Calculated properties

orthorhombic titanium tungsten nitride TiWN (Imma) by r2SCAN meta-GGA -> formation energy -0.85 eV/atom